{"formula": "Ga3Al2P4Sb(11-20)", "sg": "R3m, no. 160", "case": "thickness t = 7.9 Å", "xc": "DFT-PBEsol", "specific surface energy [J m-2]": 0.7}
{"formula": "Hf2Fe2Zn", "sg": "P4/mbm", "xc": "PBEsol+DMFT", "largest long-lived d-shell local moment in the paramagnetic state [Bohr magnetons]": 0.555, "maximum equal-time d-shell moment [Bohr magnetons]": 1.836}